Computed values

* KTlTe₂ (I4/mcm): HSE06 calculated band gap Eg 0.61 eV
* disodium pentasulfide (Na₂S₅) (R-3): r2SCAN calculated band gap Eg 1.72 eV
* PbTaF7 (P21/m): HSE06 calculated band gap Eg 7.01 eV
* Au2BrCl (Pmma): DD-RSH-CAM with spin-orbit coupling calculated band gap Eg 3.24 eV
* strontium hydride bromide (SrHBr) (P4/nmm): HSE06 calculated band gap Eg 4.79 eV
* YNb₃O₆ (P-62m): HSE06 calculated band gap Eg 1.93 eV
* InSnCl3 (Cmcm): HSE06 calculated band gap Eg 2.60 eV
* RbGeH3 (Cm): r2SCAN+rVV10 calculated band gap Eg 2.96 eV
* Ba₃BiBr₃ (Pm-3m): HSE06 calculated band gap Eg 1.48 eV
* LiIrS2 (Fd-3m): DD-r2SCANH with spin-orbit coupling calculated band gap Eg 2.25 eV
* PtGeO₄ (P2/m): GW (G0W0@r2SCAN) calculated band gap Eg 0.71 eV
* Rb₂Hg₃Sn₂F₁₂ (C2/m): an optimally tuned hybrid with spin-orbit coupling calculated band gap Eg 4.53 eV
* Ba2IrNbO6 (Fm-3m): HSE06 calculated band gap Eg 2.99 eV
* CuSiPS (Pca21): HSE06 calculated band gap Eg 1.86 eV
* AgI₂ (P2₁/c): HSE06 calculated band gap Eg 1.57 eV
* PbPtO₂ (Imma): HSE06 calculated band gap Eg 0.87 eV
* Ba2HoTaO6 (I4/m): r2SCAN (remark: 4f levels left out) calculated band gap Eg 4.08 eV
* SrBeF4 (Pna21): DD-r2SCANH with spin-orbit coupling calculated band gap Eg 13.74 eV
* BaScInBr6 (P21): DD-r2SCANH with spin-orbit coupling calculated band gap Eg 4.38 eV
* BiSBr (Pnma): PBE+D3 calculated band gap Eg 1.55 eV; vs observed: optical gap = 1.96 eV (optical absorption)
* Pb2ZnF6 (I4/mmm): r2SCAN calculated band gap Eg 3.98 eV
* Cd₅Te₄Cl₂ (C2/c): r2SCAN+rVV10 calculated band gap Eg 1.38 eV
* Pb₄Se₃Cl₂ (P-3m1): HSE06 calculated band gap Eg 1.33 eV
* Na2CdTe2 (Ibam): r2SCAN+rVV10 calculated band gap Eg 1.98 eV